| crystal | case | method | remark | C_Q(⁷¹Ga) [MHz] |
|---|---|---|---|---|
| a-InGaZnO4 (cooling rate 270 K/ps) | Ga atom (bonded to 4 O; 3.26 Å from the defect) at an O vacancy holding one H (charge +1; as H on metal; the missing O was bonded to 1 In, 1 Ga and 2 Zn; nearest metals Ga at 1.9 Å, Zn at 2.4 Å, Zn at 2.5 Å, In at 2.8 Å and Ga at 3.3 Å) | HSE06 on r²SCAN geometries | such values missed their lab check; a learned potential made the glass | -9.9 |